Relaxed structures from a DFT study of the etch step *Y + *OH + HF(g) + NH3(g) → *Y-F + H2O(g) + NH3(g) (HF turning OH into H2O, with NH3 as the proton's relay) on hydroxylated bixbyite Y2O3(111), with 3.1 bridging OH per nm²

They can include metastable forms and reference structures, such as a clean host or a free molecule. Learned potentials proposed many of the starting structures, and made any amorphous part.

A slab (FH11O77Y48), relaxed in r2SCAN+rVV10 with the first 49 atoms held:
137
Lattice="14.9658 0 0 -7.4829 12.9608 0 0 0 25" pbc="T T F"
H -1.825 3.313 6.002
H 5.525 9.718 6.001
H -3.696 12.884 6
H 0.259 6.599 6.153
H -1.896 9.438 6.152
H 1.63 9.884 6.155
O -1.912 3.443 6.949
O 5.454 9.578 6.948
O -3.539 12.894 6.947
O 0.044 6.606 7.089
O -1.782 9.615 7.089
O 1.737 9.692 7.09
O 3.625 6.319 7.573
O -3.821 6.657 7.573
O 0.195 12.936 7.573
O 10.947 0.073 7.771
O 9.253 3.142 7.771
O 2.074 3.438 7.77
O 5.58 3.372 7.772
O 7.615 6.438 7.772
O 9.425 9.44 7.77
Y -1.958 5.546 8.085
Y 3.656 8.487 8.086
Y -1.699 11.879 8.085
Y 3.739 2.058 8.239
Y 7.326 2.067 8.162
Y 11.31 2.204 8.24
Y 9.509 5.306 8.162
Y 5.612 5.577 8.162
Y 7.398 8.688 8.24
Y 1.765 5.472 8.426
Y -0.001 8.637 8.362
Y -3.624 8.691 8.426
Y 1.857 11.748 8.427
Y 0.221 2.395 8.503
Y -5.519 11.567 8.505
Y 5.295 11.95 8.504
O 1.839 0.818 8.775
O 13.334 1.179 8.775
O 7.274 10.954 8.776
O 5.481 0.798 9.087
O 11.531 4.343 9.086
O -0.264 4.528 9.118
O 5.435 7.81 9.087
O 3.69 10.464 9.118
O -3.429 10.92 9.118
O -1.657 7.545 9.301
O 1.773 7.75 9.302
O -0.12 10.617 9.302
O 7.575 2.311 10.307
O 5.706 5.243 10.307
O 9.174 5.395 10.307
O 11.027 1.926 10.478
O 3.642 2.442 10.475
O 7.779 8.581 10.477
O 2.044 5.156 10.644
O -4.041 8.608 10.641
O 1.991 12.145 10.645
O 0.229 2.149 10.733
O -5.737 11.687 10.734
O 5.504 12.081 10.734
Y 2.102 0.947 11.111
Y 13.093 1.342 11.112
Y 7.252 10.664 11.112
Y 5.62 1.338 11.189
Y 10.994 4.189 11.189
Y 5.837 7.421 11.19
Y 0.006 4.319 11.325
Y -3.744 10.795 11.324
Y 3.735 10.798 11.325
Y 7.485 4.316 11.359
Y 9.132 1.213 11.488
Y 3.977 4.437 11.481
Y 1.876 7.29 11.537
Y 9.342 7.295 11.485
Y -2.112 7.69 11.529
Y 0.226 10.932 11.538
O -0.23 6.49 11.905
O 1.976 9.512 11.916
O -1.755 9.91 11.909
O 4.024 0.024 12.009
O 12.933 3.471 12.01
O 5.492 9.459 12.008
O 7.188 0.056 12.189
O 11.314 6.19 12.185
O 3.94 6.699 12.191
O 5.794 3.224 12.388
O 9.276 3.389 12.392
O 7.388 6.33 12.391
O 1.644 1.121 13.35
O 7.623 10.985 13.348
O 13.185 0.867 13.35
O 0.272 4.135 13.542
O -4.051 10.663 13.53
O 3.773 11.13 13.532
O 9.536 0.824 13.585
O 3.457 4.267 13.573
O 9.475 7.842 13.582
O -1.849 7.808 13.845
O 1.631 7.45 13.875
O 0.195 10.638 13.856
Y -0.234 6.257 14.129
Y -1.978 10.019 14.147
Y -1.76 3.158 14.219
Y 2.181 9.654 14.154
Y 5.626 9.853 14.215
Y -3.867 12.906 14.218
Y 0.002 0.002 14.288
Y 3.65 6.416 14.423
Y -3.751 6.579 14.422
Y 0.088 12.902 14.425
Y 9.356 3.051 14.544
Y 5.456 3.323 14.54
Y 7.636 6.572 14.544
Y 11.319 0.144 14.573
Y 1.961 3.089 14.57
Y 9.177 9.727 14.572
O 7.352 2.185 14.923
O -2.077 5.199 14.865
O 9.385 5.264 14.921
O 5.708 5.493 14.92
O 4.017 8.56 14.858
O -1.949 12.15 14.87
O 3.811 1.969 15.099
O 11.354 2.312 15.095
O 7.283 8.673 15.094
O -0.041 2.039 15.561
F 1.964 5.188 15.617
O 5.748 11.9 15.561
O -5.698 11.987 15.561
O -3.908 8.722 15.695
O 2.026 11.972 15.698
H -0.26 2.056 16.497
H 5.857 11.696 16.493
H -5.575 12.184 16.493
H -3.756 8.732 16.644
H 1.959 11.837 16.646

A slab (FH11O77Y48), relaxed in r2SCAN+rVV10 with the first 49 atoms held:
137
Lattice="14.9658 0 0 -7.4829 12.9608 0 0 0 25" pbc="T T F"
H -1.825 3.313 6.002
H 5.525 9.718 6.001
H -3.696 12.884 6
H 0.259 6.599 6.153
H -1.896 9.438 6.152
H 1.63 9.884 6.155
O -1.912 3.443 6.949
O 5.454 9.577 6.948
O -3.539 12.894 6.947
O 0.044 6.606 7.089
O -1.782 9.615 7.089
O 1.737 9.692 7.09
O 3.625 6.319 7.573
O -3.821 6.657 7.573
O 0.195 12.936 7.573
O 10.947 0.073 7.771
O 9.253 3.141 7.771
O 2.074 3.438 7.77
O 5.58 3.372 7.772
O 7.615 6.438 7.772
O 9.425 9.44 7.77
Y -1.958 5.545 8.085
Y 3.656 8.487 8.086
Y -1.699 11.879 8.085
Y 3.739 2.058 8.239
Y 7.326 2.067 8.162
Y 11.31 2.204 8.24
Y 9.509 5.306 8.162
Y 5.612 5.577 8.162
Y 7.398 8.688 8.24
Y 1.765 5.472 8.427
Y -0.001 8.637 8.361
Y -3.624 8.691 8.426
Y 1.857 11.748 8.427
Y 0.221 2.395 8.503
Y -5.519 11.567 8.505
Y 5.295 11.95 8.504
O 1.839 0.818 8.775
O 13.335 1.179 8.775
O 7.274 10.954 8.776
O 5.481 0.798 9.087
O 11.531 4.343 9.086
O -0.263 4.528 9.118
O 5.435 7.81 9.087
O 3.69 10.464 9.118
O -3.429 10.92 9.118
O -1.657 7.545 9.301
O 1.773 7.75 9.302
O -0.12 10.617 9.302
O 7.571 2.313 10.308
O 5.703 5.242 10.308
O 9.174 5.395 10.308
O 11.026 1.927 10.477
O 3.64 2.443 10.478
O 7.78 8.58 10.477
O 2.044 5.156 10.643
O -4.037 8.607 10.643
O 1.991 12.149 10.643
O 0.229 2.147 10.733
O -5.736 11.684 10.736
O 5.505 12.081 10.733
Y 2.101 0.946 11.112
Y 13.093 1.343 11.109
Y 7.25 10.662 11.111
Y 5.616 1.342 11.19
Y 10.993 4.188 11.189
Y 5.838 7.42 11.189
Y 0.005 4.32 11.323
Y -3.741 10.792 11.325
Y 3.735 10.8 11.323
Y 7.483 4.317 11.36
Y 9.13 1.215 11.487
Y 3.971 4.442 11.488
Y 1.876 7.294 11.537
Y 9.346 7.294 11.484
Y -2.103 7.685 11.537
Y 0.226 10.935 11.536
O -0.225 6.485 11.911
O 1.975 9.52 11.91
O -1.751 9.907 11.911
O 4.025 0.023 12.016
O 12.931 3.469 12.009
O 5.488 9.457 12.005
O 7.187 0.06 12.188
O 11.317 6.19 12.188
O 3.943 6.703 12.188
O 5.785 3.231 12.391
O 9.274 3.39 12.392
O 7.391 6.331 12.392
O 13.19 0.86 13.346
O 7.606 10.974 13.346
O 1.641 1.105 13.353
O 0.273 4.12 13.53
O -4.045 10.657 13.534
O 3.777 11.132 13.531
O 9.536 0.825 13.585
O 3.433 4.289 13.585
O 9.48 7.846 13.58
O 1.639 7.465 13.854
O -1.837 7.804 13.856
O 0.198 10.645 13.856
Y -0.205 6.238 14.148
Y 2.181 9.658 14.148
Y -1.971 10.015 14.148
Y -1.758 3.156 14.217
Y 5.627 9.853 14.214
Y -3.869 12.902 14.218
Y 7.478 12.957 14.279
Y 3.652 6.43 14.424
Y -3.737 6.578 14.424
Y 0.085 12.906 14.423
Y 9.357 3.052 14.542
Y 5.452 3.329 14.542
Y 7.641 6.571 14.544
Y 11.318 0.143 14.574
Y 1.953 3.082 14.574
Y 9.178 9.72 14.564
O 7.35 2.193 14.921
O -2.066 5.195 14.871
O 9.392 5.265 14.919
O 5.709 5.499 14.923
O 4.013 8.57 14.874
O -1.948 12.15 14.865
O 3.814 1.968 15.081
O 11.356 2.31 15.092
O 7.287 8.673 15.095
F -5.694 11.984 15.438
O -0.047 2.025 15.556
O 5.759 11.898 15.563
O 1.877 5.215 15.697
O -3.916 8.722 15.697
O 2.028 11.979 15.699
H -0.258 2.017 16.493
H 5.862 11.7 16.497
H 1.791 5.339 16.646
H -3.771 8.743 16.646
H 1.962 11.842 16.648

A slab (FH11O77Y48), relaxed in r2SCAN+rVV10 with the first 49 atoms held:
137
Lattice="14.9658 0 0 -7.4829 12.9608 0 0 0 25" pbc="T T F"
H -1.825 3.313 6.002
H 5.525 9.718 6.001
H -3.696 12.884 6
H 0.259 6.599 6.153
H -1.896 9.438 6.152
H 1.63 9.884 6.155
O -1.912 3.443 6.949
O 5.454 9.577 6.948
O -3.539 12.894 6.947
O 0.044 6.606 7.089
O -1.782 9.615 7.089
O 1.737 9.692 7.09
O 3.625 6.319 7.573
O -3.821 6.657 7.573
O 0.195 12.936 7.573
O 10.947 0.073 7.771
O 9.253 3.141 7.771
O 2.074 3.438 7.77
O 5.58 3.372 7.772
O 7.615 6.438 7.772
O 9.425 9.44 7.77
Y -1.958 5.545 8.085
Y 3.656 8.487 8.086
Y -1.699 11.879 8.085
Y 3.739 2.058 8.239
Y 7.326 2.067 8.162
Y 11.31 2.204 8.24
Y 9.509 5.306 8.162
Y 5.612 5.577 8.162
Y 7.398 8.688 8.24
Y 1.765 5.472 8.427
Y -0.001 8.637 8.361
Y -3.624 8.691 8.426
Y 1.857 11.748 8.427
Y 0.221 2.395 8.503
Y -5.519 11.567 8.505
Y 5.295 11.95 8.504
O 1.839 0.818 8.775
O 13.335 1.179 8.775
O 7.274 10.954 8.776
O 5.481 0.798 9.087
O 11.531 4.343 9.086
O -0.263 4.528 9.118
O 5.435 7.81 9.087
O 3.69 10.464 9.118
O -3.429 10.92 9.118
O -1.657 7.545 9.301
O 1.773 7.75 9.302
O -0.12 10.617 9.302
O 7.571 2.313 10.308
O 5.699 5.241 10.307
O 9.173 5.393 10.307
O 11.027 1.927 10.477
O 3.64 2.443 10.478
O 7.779 8.58 10.476
O 2.042 5.158 10.645
O -4.038 8.607 10.645
O 1.994 12.15 10.643
O 0.229 2.148 10.733
O -5.735 11.683 10.734
O 5.507 12.08 10.733
Y 2.101 0.945 11.112
Y 13.095 1.342 11.112
Y 7.254 10.661 11.112
Y 5.616 1.341 11.189
Y 10.993 4.189 11.189
Y 5.835 7.419 11.189
Y 0.003 4.322 11.325
Y -3.743 10.792 11.325
Y 3.739 10.8 11.324
Y 7.48 4.315 11.359
Y 9.131 1.216 11.487
Y 3.97 4.441 11.488
Y 1.874 7.294 11.538
Y 9.34 7.293 11.482
Y -2.105 7.686 11.537
Y 0.232 10.939 11.532
O -0.23 6.487 11.915
O 1.978 9.52 11.909
O -1.747 9.909 11.907
O 4.025 0.02 12.009
O 12.93 3.469 12.007
O 5.494 9.458 12.01
O 7.189 0.061 12.186
O 11.317 6.192 12.191
O 3.94 6.703 12.188
O 5.783 3.229 12.392
O 9.274 3.391 12.391
O 7.381 6.326 12.389
O 13.187 0.861 13.349
O 7.633 10.972 13.35
O 1.643 1.104 13.35
O 0.272 4.121 13.531
O -4.039 10.656 13.539
O 3.779 11.132 13.53
O 9.538 0.828 13.583
O 3.432 4.285 13.586
O 9.455 7.828 13.577
O 0.203 10.65 13.848
O 1.636 7.467 13.855
O -1.843 7.815 13.873
Y 2.184 9.659 14.147
Y -1.952 10.026 14.134
Y -1.76 3.155 14.214
Y -0.209 6.239 14.154
Y 5.63 9.851 14.218
Y -3.866 12.902 14.219
Y -7.48 12.953 14.288
Y 3.649 6.429 14.425
Y -3.746 6.585 14.42
Y 0.09 12.912 14.423
Y 9.358 3.055 14.544
Y 5.449 3.329 14.544
Y 7.637 6.569 14.541
Y 11.321 0.144 14.573
Y 1.95 3.081 14.573
Y 9.18 9.716 14.568
O 7.35 2.195 14.919
O -2.075 5.196 14.858
O 9.389 5.266 14.919
O 5.702 5.497 14.923
O 4.015 8.569 14.871
O -1.942 12.153 14.866
O 3.81 1.968 15.095
O 11.355 2.311 15.094
O 7.286 8.671 15.098
O -0.048 2.028 15.562
F -3.947 8.681 15.606
O 5.749 11.896 15.561
O -5.694 11.973 15.56
O 1.871 5.216 15.696
O 2.027 11.978 15.696
H -0.278 2.038 16.494
H 5.857 11.69 16.493
H -5.569 12.155 16.496
H 1.787 5.343 16.645
H 1.96 11.841 16.645

A slab (H12O78Y48), relaxed in r2SCAN+rVV10 with the first 49 atoms held:
138
Lattice="14.9658 0 0 -7.4829 12.9608 0 0 0 22.5" pbc="T T F"
H -1.825 3.313 6.002
H 5.525 9.718 6.001
H -3.696 12.884 6
H 0.259 6.599 6.153
H -1.896 9.438 6.152
H 1.63 9.884 6.155
O -1.912 3.443 6.949
O 5.454 9.577 6.948
O -3.539 12.894 6.947
O 0.044 6.606 7.089
O -1.782 9.615 7.089
O 1.737 9.692 7.09
O 3.625 6.319 7.573
O -3.821 6.657 7.573
O 0.195 12.936 7.573
O 10.947 0.073 7.771
O 9.253 3.141 7.771
O 2.074 3.438 7.77
O 5.58 3.372 7.772
O 7.615 6.438 7.772
O 9.425 9.44 7.77
Y -1.958 5.545 8.085
Y 3.656 8.487 8.086
Y -1.699 11.879 8.085
Y 3.739 2.058 8.239
Y 7.326 2.067 8.162
Y 11.31 2.204 8.24
Y 9.509 5.306 8.162
Y 5.612 5.577 8.162
Y 7.398 8.688 8.24
Y 1.765 5.472 8.427
Y -0.001 8.637 8.361
Y -3.624 8.691 8.426
Y 1.857 11.748 8.427
Y 0.221 2.395 8.503
Y -5.519 11.567 8.505
Y 5.295 11.95 8.504
O 1.839 0.818 8.775
O 13.335 1.179 8.775
O 7.274 10.954 8.776
O 5.481 0.798 9.087
O 11.531 4.343 9.086
O -0.263 4.528 9.118
O 5.435 7.81 9.087
O 3.69 10.464 9.118
O -3.429 10.92 9.118
O -1.657 7.545 9.301
O 1.773 7.75 9.302
O -0.12 10.617 9.302
O 7.571 2.313 10.308
O 5.703 5.242 10.309
O 9.173 5.396 10.308
O 11.025 1.926 10.478
O 3.641 2.444 10.478
O 7.781 8.581 10.478
O 2.045 5.157 10.643
O -4.038 8.606 10.643
O 1.991 12.149 10.644
O 0.229 2.147 10.733
O -5.736 11.684 10.734
O 5.505 12.081 10.734
Y 2.101 0.945 11.111
Y 13.093 1.342 11.111
Y 7.253 10.663 11.112
Y 5.616 1.342 11.189
Y 10.992 4.188 11.189
Y 5.839 7.421 11.189
Y 0.005 4.32 11.323
Y -3.742 10.792 11.323
Y 3.735 10.8 11.323
Y 7.482 4.317 11.36
Y 9.129 1.214 11.488
Y 3.972 4.442 11.487
Y 1.876 7.293 11.536
Y 9.346 7.295 11.488
Y -2.103 7.685 11.536
Y 0.225 10.934 11.537
O -0.224 6.485 11.91
O 1.975 9.519 11.91
O -1.753 9.907 11.911
O 4.025 0.023 12.008
O 12.931 3.47 12.009
O 5.491 9.458 12.009
O 7.185 0.059 12.189
O 11.318 6.188 12.189
O 3.944 6.703 12.189
O 5.785 3.229 12.393
O 9.273 3.39 12.393
O 7.39 6.331 12.393
O 13.183 0.865 13.349
O 1.642 1.106 13.349
O 7.622 10.98 13.349
O 0.273 4.12 13.53
O -4.05 10.66 13.529
O 3.774 11.132 13.531
O 9.533 0.827 13.586
O 3.434 4.286 13.586
O 9.48 7.838 13.586
O 1.639 7.463 13.856
O -1.837 7.803 13.854
O 0.195 10.643 13.856
Y -0.207 6.239 14.146
Y 2.179 9.658 14.148
Y -1.977 10.014 14.149
Y -1.761 3.155 14.215
Y 5.627 9.853 14.216
Y -3.868 12.903 14.215
Y 7.482 12.957 14.286
Y 3.653 6.43 14.425
Y -3.738 6.576 14.423
Y 0.083 12.904 14.425
Y 9.355 3.051 14.544
Y 5.45 3.329 14.544
Y 7.643 6.571 14.544
Y 11.317 0.145 14.572
Y 1.952 3.082 14.572
Y 9.178 9.725 14.572
O 7.347 2.191 14.924
O -2.065 5.195 14.874
O 9.392 5.263 14.925
O 5.709 5.497 14.925
O 4.013 8.57 14.875
O -1.95 12.146 14.875
O 3.811 1.967 15.096
O 11.353 2.312 15.096
O 7.284 8.672 15.096
O -0.048 2.03 15.562
O 5.745 11.899 15.562
O -5.699 11.982 15.562
O 1.884 5.211 15.701
O -3.901 8.725 15.697
O 2.024 11.979 15.7
H -0.28 2.041 16.495
H 5.853 11.692 16.494
H -5.574 12.179 16.494
H 1.798 5.337 16.649
H -3.75 8.737 16.645
H 1.959 11.841 16.648

A slab (FH11O77Y48), relaxed in r2SCAN+rVV10 with the first 49 atoms held:
137
Lattice="14.9658 0 0 -7.4829 12.9608 0 0 0 22.5" pbc="T T F"
H -1.825 3.313 6.002
H 5.525 9.718 6.001
H -3.696 12.884 6
H 0.259 6.599 6.153
H -1.896 9.438 6.152
H 1.63 9.884 6.155
O -1.912 3.443 6.949
O 5.454 9.578 6.948
O -3.539 12.894 6.947
O 0.044 6.606 7.089
O -1.782 9.615 7.089
O 1.737 9.692 7.09
O 3.625 6.319 7.573
O -3.821 6.657 7.573
O 0.195 12.936 7.573
O 10.947 0.073 7.771
O 9.253 3.142 7.771
O 2.074 3.438 7.77
O 5.58 3.372 7.772
O 7.615 6.438 7.772
O 9.425 9.44 7.77
Y -1.958 5.546 8.085
Y 3.656 8.487 8.086
Y -1.699 11.879 8.085
Y 3.739 2.058 8.239
Y 7.326 2.067 8.162
Y 11.31 2.204 8.24
Y 9.509 5.306 8.162
Y 5.612 5.577 8.162
Y 7.398 8.688 8.24
Y 1.765 5.472 8.426
Y -0.001 8.637 8.362
Y -3.624 8.691 8.426
Y 1.857 11.748 8.427
Y 0.221 2.395 8.503
Y -5.519 11.567 8.505
Y 5.295 11.95 8.504
O 1.839 0.818 8.775
O 13.334 1.179 8.775
O 7.274 10.954 8.776
O 5.481 0.798 9.087
O 11.531 4.343 9.086
O -0.264 4.528 9.118
O 5.435 7.81 9.087
O 3.69 10.464 9.118
O -3.429 10.92 9.118
O -1.657 7.545 9.301
O 1.773 7.75 9.302
O -0.12 10.617 9.302
O 7.575 2.311 10.307
O 5.706 5.243 10.307
O 9.174 5.395 10.307
O 11.027 1.926 10.478
O 3.642 2.442 10.475
O 7.779 8.581 10.477
O 2.044 5.156 10.644
O -4.041 8.608 10.641
O 1.991 12.145 10.645
O 0.229 2.149 10.733
O -5.737 11.687 10.734
O 5.504 12.081 10.734
Y 2.102 0.948 11.111
Y 13.093 1.342 11.112
Y 7.252 10.664 11.112
Y 5.62 1.338 11.189
Y 10.994 4.189 11.189
Y 5.837 7.421 11.19
Y 0.006 4.319 11.325
Y -3.744 10.795 11.324
Y 3.735 10.798 11.325
Y 7.485 4.316 11.359
Y 9.132 1.213 11.488
Y 3.977 4.437 11.481
Y 1.876 7.29 11.537
Y 9.342 7.295 11.485
Y -2.112 7.69 11.529
Y 0.226 10.932 11.538
O -0.23 6.49 11.905
O 1.976 9.512 11.916
O -1.755 9.91 11.909
O 4.024 0.024 12.009
O 12.933 3.471 12.01
O 5.492 9.459 12.008
O 7.188 0.056 12.189
O 11.314 6.19 12.185
O 3.94 6.699 12.191
O 5.794 3.224 12.387
O 9.276 3.389 12.392
O 7.388 6.33 12.391
O 1.644 1.121 13.35
O 7.623 10.985 13.348
O 13.185 0.867 13.35
O 0.272 4.135 13.542
O -4.051 10.663 13.53
O 3.773 11.13 13.532
O 9.536 0.824 13.585
O 3.457 4.267 13.573
O 9.475 7.842 13.582
O -1.849 7.808 13.845
O 1.631 7.45 13.875
O 0.195 10.638 13.856
Y -0.234 6.257 14.129
Y -1.978 10.019 14.147
Y -1.76 3.158 14.219
Y 2.181 9.654 14.154
Y 5.626 9.853 14.215
Y -3.867 12.906 14.218
Y 0.002 0.002 14.288
Y 3.65 6.416 14.423
Y -3.751 6.579 14.422
Y 0.088 12.902 14.425
Y 9.356 3.051 14.544
Y 5.456 3.323 14.54
Y 7.636 6.572 14.544
Y 11.319 0.144 14.573
Y 1.961 3.089 14.57
Y 9.177 9.727 14.572
O 7.352 2.185 14.923
O -2.077 5.199 14.865
O 9.385 5.264 14.921
O 5.708 5.493 14.92
O 4.017 8.56 14.858
O -1.949 12.15 14.87
O 3.811 1.969 15.099
O 11.354 2.312 15.095
O 7.283 8.673 15.094
O -0.041 2.039 15.561
F 1.964 5.188 15.617
O 5.748 11.9 15.561
O -5.698 11.987 15.561
O -3.908 8.722 15.695
O 2.026 11.972 15.698
H -0.26 2.056 16.497
H 5.857 11.696 16.493
H -5.574 12.184 16.493
H -3.756 8.732 16.644
H 1.959 11.837 16.646

A slab (FH11O77Y48), relaxed in r2SCAN+rVV10 with the first 49 atoms held:
137
Lattice="14.9658 0 0 -7.4829 12.9608 0 0 0 22.5" pbc="T T F"
H -1.825 3.313 6.002
H 5.525 9.718 6.001
H -3.696 12.884 6
H 0.259 6.599 6.153
H -1.896 9.438 6.152
H 1.63 9.884 6.155
O -1.912 3.443 6.949
O 5.454 9.577 6.948
O -3.539 12.894 6.947
O 0.044 6.606 7.089
O -1.782 9.615 7.089
O 1.737 9.692 7.09
O 3.625 6.319 7.573
O -3.821 6.657 7.573
O 0.195 12.936 7.573
O 10.947 0.073 7.771
O 9.253 3.141 7.771
O 2.074 3.438 7.77
O 5.58 3.372 7.772
O 7.615 6.438 7.772
O 9.425 9.44 7.77
Y -1.958 5.545 8.085
Y 3.656 8.487 8.086
Y -1.699 11.879 8.085
Y 3.739 2.058 8.239
Y 7.326 2.067 8.162
Y 11.31 2.204 8.24
Y 9.509 5.306 8.162
Y 5.612 5.577 8.162
Y 7.398 8.688 8.24
Y 1.765 5.472 8.427
Y -0.001 8.637 8.361
Y -3.624 8.691 8.426
Y 1.857 11.748 8.427
Y 0.221 2.395 8.503
Y -5.519 11.567 8.505
Y 5.295 11.95 8.504
O 1.839 0.818 8.775
O 13.335 1.179 8.775
O 7.274 10.954 8.776
O 5.481 0.798 9.087
O 11.531 4.343 9.086
O -0.263 4.528 9.118
O 5.435 7.81 9.087
O 3.69 10.464 9.118
O -3.429 10.92 9.118
O -1.657 7.545 9.301
O 1.773 7.75 9.302
O -0.12 10.617 9.302
O 7.571 2.313 10.308
O 5.703 5.242 10.308
O 9.174 5.395 10.308
O 11.026 1.927 10.477
O 3.64 2.443 10.478
O 7.78 8.58 10.477
O 2.044 5.156 10.643
O -4.037 8.607 10.643
O 1.991 12.149 10.643
O 0.229 2.147 10.733
O -5.736 11.684 10.736
O 5.505 12.081 10.733
Y 2.101 0.946 11.112
Y 13.093 1.343 11.109
Y 7.25 10.662 11.111
Y 5.617 1.342 11.19
Y 10.993 4.188 11.189
Y 5.838 7.42 11.189
Y 0.005 4.32 11.323
Y -3.741 10.792 11.325
Y 3.735 10.8 11.323
Y 7.483 4.317 11.36
Y 9.13 1.215 11.487
Y 3.971 4.442 11.488
Y 1.876 7.294 11.537
Y 9.346 7.294 11.484
Y -2.103 7.685 11.537
Y 0.226 10.935 11.536
O -0.225 6.485 11.911
O 1.975 9.52 11.91
O -1.751 9.907 11.911
O 4.025 0.023 12.016
O 12.931 3.469 12.009
O 5.488 9.457 12.005
O 7.187 0.06 12.188
O 11.317 6.19 12.188
O 3.943 6.703 12.188
O 5.785 3.231 12.391
O 9.274 3.39 12.392
O 7.391 6.331 12.393
O 13.19 0.86 13.346
O 7.606 10.974 13.346
O 1.642 1.105 13.353
O 0.274 4.12 13.53
O -4.045 10.657 13.534
O 3.777 11.132 13.531
O 9.536 0.825 13.585
O 3.433 4.289 13.585
O 9.48 7.846 13.58
O 1.639 7.465 13.854
O -1.837 7.804 13.856
O 0.198 10.645 13.856
Y -0.205 6.238 14.148
Y 2.181 9.658 14.148
Y -1.971 10.015 14.148
Y -1.758 3.156 14.217
Y 5.627 9.853 14.214
Y -3.869 12.902 14.218
Y 7.479 12.957 14.279
Y 3.652 6.43 14.424
Y -3.737 6.578 14.424
Y 0.085 12.906 14.423
Y 9.357 3.052 14.542
Y 5.452 3.329 14.542
Y 7.641 6.571 14.544
Y 11.318 0.143 14.574
Y 1.953 3.082 14.574
Y 9.178 9.72 14.564
O 7.35 2.193 14.921
O -2.066 5.195 14.871
O 9.392 5.265 14.919
O 5.709 5.499 14.923
O 4.013 8.57 14.874
O -1.948 12.15 14.865
O 3.814 1.968 15.081
O 11.356 2.31 15.092
O 7.287 8.673 15.095
F -5.693 11.984 15.438
O -0.047 2.025 15.556
O 5.759 11.898 15.563
O 1.877 5.215 15.698
O -3.916 8.722 15.697
O 2.028 11.979 15.699
H -0.258 2.017 16.493
H 5.862 11.7 16.497
H 1.792 5.338 16.646
H -3.771 8.743 16.647
H 1.962 11.842 16.648

A slab (FH11O77Y48), relaxed in r2SCAN+rVV10 with the first 49 atoms held:
137
Lattice="14.9658 0 0 -7.4829 12.9608 0 0 0 22.5" pbc="T T F"
H -1.825 3.313 6.002
H 5.525 9.718 6.001
H -3.696 12.884 6
H 0.259 6.599 6.153
H -1.896 9.438 6.152
H 1.63 9.884 6.155
O -1.912 3.443 6.949
O 5.454 9.577 6.948
O -3.539 12.894 6.947
O 0.044 6.606 7.089
O -1.782 9.615 7.089
O 1.737 9.692 7.09
O 3.625 6.319 7.573
O -3.821 6.657 7.573
O 0.195 12.936 7.573
O 10.947 0.073 7.771
O 9.253 3.141 7.771
O 2.074 3.438 7.77
O 5.58 3.372 7.772
O 7.615 6.438 7.772
O 9.425 9.44 7.77
Y -1.958 5.545 8.085
Y 3.656 8.487 8.086
Y -1.699 11.879 8.085
Y 3.739 2.058 8.239
Y 7.326 2.067 8.162
Y 11.31 2.204 8.24
Y 9.509 5.306 8.162
Y 5.612 5.577 8.162
Y 7.398 8.688 8.24
Y 1.765 5.472 8.427
Y -0.001 8.637 8.361
Y -3.624 8.691 8.426
Y 1.857 11.748 8.427
Y 0.221 2.395 8.503
Y -5.519 11.567 8.505
Y 5.295 11.95 8.504
O 1.839 0.818 8.775
O 13.335 1.179 8.775
O 7.274 10.954 8.776
O 5.481 0.798 9.087
O 11.531 4.343 9.086
O -0.263 4.528 9.118
O 5.435 7.81 9.087
O 3.69 10.464 9.118
O -3.429 10.92 9.118
O -1.657 7.545 9.301
O 1.773 7.75 9.302
O -0.12 10.617 9.302
O 7.571 2.313 10.308
O 5.699 5.241 10.307
O 9.173 5.393 10.307
O 11.027 1.927 10.477
O 3.64 2.443 10.478
O 7.779 8.58 10.476
O 2.042 5.158 10.645
O -4.038 8.607 10.645
O 1.994 12.15 10.643
O 0.229 2.148 10.733
O -5.735 11.683 10.734
O 5.507 12.08 10.734
Y 2.101 0.945 11.112
Y 13.095 1.342 11.112
Y 7.254 10.661 11.112
Y 5.616 1.341 11.189
Y 10.993 4.189 11.189
Y 5.835 7.419 11.189
Y 0.003 4.322 11.325
Y -3.743 10.792 11.325
Y 3.739 10.8 11.324
Y 7.48 4.315 11.359
Y 9.131 1.216 11.487
Y 3.97 4.441 11.488
Y 1.874 7.294 11.538
Y 9.34 7.293 11.482
Y -2.105 7.686 11.537
Y 0.232 10.939 11.532
O -0.23 6.487 11.915
O 1.978 9.52 11.909
O -1.747 9.909 11.907
O 4.025 0.02 12.009
O 12.93 3.469 12.007
O 5.494 9.458 12.01
O 7.189 0.061 12.187
O 11.317 6.192 12.191
O 3.94 6.703 12.188
O 5.783 3.228 12.392
O 9.274 3.391 12.391
O 7.381 6.326 12.389
O 13.187 0.861 13.349
O 7.633 10.972 13.35
O 1.643 1.104 13.35
O 0.272 4.122 13.531
O -4.039 10.656 13.539
O 3.779 11.132 13.53
O 9.538 0.828 13.583
O 3.432 4.285 13.586
O 9.455 7.828 13.577
O 0.203 10.65 13.848
O 1.636 7.466 13.855
O -1.843 7.815 13.873
Y 2.184 9.659 14.147
Y -1.952 10.026 14.134
Y -1.76 3.155 14.214
Y -0.209 6.239 14.154
Y 5.63 9.851 14.218
Y -3.866 12.902 14.219
Y -7.48 12.953 14.288
Y 3.649 6.429 14.425
Y -3.746 6.584 14.42
Y 0.091 12.912 14.423
Y 9.358 3.055 14.544
Y 5.449 3.329 14.544
Y 7.637 6.569 14.541
Y 11.321 0.144 14.573
Y 1.95 3.081 14.573
Y 9.181 9.716 14.568
O 7.35 2.195 14.918
O -2.075 5.196 14.858
O 9.389 5.266 14.919
O 5.702 5.497 14.923
O 4.015 8.569 14.871
O -1.942 12.153 14.866
O 3.81 1.968 15.095
O 11.355 2.311 15.094
O 7.286 8.671 15.098
O -0.048 2.028 15.562
F -3.947 8.681 15.606
O 5.749 11.896 15.561
O -5.694 11.973 15.56
O 1.872 5.216 15.697
O 2.027 11.979 15.697
H -0.278 2.038 16.494
H 5.858 11.69 16.493
H -5.569 12.155 16.496
H 1.788 5.343 16.645
H 1.96 11.842 16.645
